compound	space group	system	theory	result
CsRbCdCl4	I4mm	-	r2SCAN+rVV10 shifted to the HSE06 gap	long-wavelength refractive index 1.68; electronic contribution to the dielectric constant 2.82; optical constant n at 589 nm 1.70; birefringence Δn at long wavelengths 0.006; birefringence value (Δn) at λ = 589 nm 0.007; νd 39
CePuMn2As2O2	P4mm	-	DFT-r2SCAN	average volume per atom 18 Å3/atom
SiP4H8	P21/c	-	r2SCAN+rVV10	formation energy 0.0 eV atom⁻¹
CaEu3V4O12	Pm	-	r2SCAN+U	orbital-resolved DOS at EF for Ca 3d (eV⁻¹ per Ca atom) 0.011; orbital-resolved DOS at EF for Eu 5d (eV⁻¹ per Eu atom) 0.026; orbital-resolved DOS at EF for Eu 4f (eV⁻¹ per Eu atom) 3.46; orbital-resolved DOS at EF for V 3d (eV⁻¹ per V atom) 0.32; orbital-resolved DOS at EF for O 2p (eV⁻¹ per O atom) 0.075
cubic Mn2NiGa	-	-	DFT-r2SCAN	computed bandgap 0.0 eV
Rb4Cl3F	Cmmm	-	r2SCAN+rVV10	mean Bader charge on rubidium atoms 0.86 e; mean Bader charge on chlorine atoms -0.84 e; mean Bader charge on fluorine atoms -0.89 e
Mg6PdSb2	P-62m	antimony-121 Mössbauer spectra	DFT-r2SCAN	Sb isomer shift relative to InSb 0.71 mm/s; quadrupole coupling eQV_zz at the Sb site 2.07 mm/s; principal component of the electric field gradient at the antimony site -4.71 ×10²¹ V/m²; EFG asymmetry (Sb) 0.00
Zr2S3	R-3	-	DFT-r2SCAN	spectral reflectance R(λ) at 450 nm 23 %; spectral reflectance R(λ) at 550 nm 15 %; spectral reflectance R(λ) at 633 nm 35 %; spectral reflectance R(λ) at 650 nm 39 %
Cd4AsTe2I	I-42m	-	r2SCAN+rVV10	principal component of the electric field gradient at the tellurium site 0.137 ×10²¹ V/m²; EFG asymmetry (Te) 0.00; principal component of the electric field gradient at the iodine site -3.49 ×10²¹ V/m²; EFG asymmetry (I) 0.00; magnitude of the I quadrupole coupling constant 58.1 MHz; maximum iodine nuclear quadrupole resonance (NQR) frequency 17.4 MHz
Ag3ZnCr8Se16	R3m	-	DFT-r2SCAN	compression modulus 73 GPa
C14H13N3	P-1	-	r2SCAN+rVV10	average Bader volume of C 10.0 Å³; average Bader volume of H 6.5 Å³; average Bader volume of N 16.4 Å³
Sr5Pd2Au	I4/mcm	-	DFT-r2SCAN	CIE L* 79; a* -1; CIELAB yellow-blue coordinate b* 7; chroma C* 7